DFT results

PBEsol on HSE06 geometries predicts that the Ca-Ca pair (CaGa–CaGa) in α-GaN (charge -1, spin 1/2, about Cs symmetry, nucleus: Ga with 4 N at 1.94 to 1.95 Å, 4.49 Å from the atom with the most spin, mean of 2 alike) has a nuclear quadrupole coupling constant (NQCC) of gallium-69 of -3.22 MHz and a N↑ − N↓ in the atom's Voronoi cell of 0.000 electrons.

DD-PBE0 on HSE06 geometries gives a Nb atom occupying a Ga lattice site (NbGa) in beta-Ga2O3 (#12) (charge +1, spin 1/2, on the Ga site with 6 O at a mean 2.00 Å, about Cs symmetry, nucleus: Ga with 6 O at 1.92 to 2.08 Å, 3.12 Å from the atom with the most spin, mean of 2 alike) a nuclear quadrupole coupling constant (NQCC) of gallium-69 of 8.46 MHz and a N↑ − N↓ in the atom's Voronoi cell of 0.012 electrons.

r2SCAN on HSE06 geometries gives the S-Ga pair (SN–GaAl) in wurtzite AlN (charge 0, spin 1/2, about Cs symmetry, nucleus: Ga with 3 N at 1.96 to 1.97 Å, 1 S at 2.36 Å and 1 Al at 2.63 Å, part of the defect and with the most spin) a nuclear quadrupole coupling constant (NQCC) of gallium-69 of 10.1 MHz and a N↑ − N↓ in the atom's Voronoi cell of 0.288 electrons.

DD-PBE0 on HSE06 geometries gives the O-Ga pair (O_i–Ga_Si) in 4H-SiC (4H polytype, charge 0, spin 1/2, on the quasi-cubic site of Si, about Cs symmetry, nucleus: Ga with 3 C at 1.94 to 1.96 Å and 1 O at 2.01 Å, part of the defect, 2.45 Å from the atom with the most spin) a nuclear quadrupole coupling constant (NQCC) of gallium-69 of 89.3 MHz and a N↑ − N↓ in the atom's Voronoi cell of 0.009 electrons.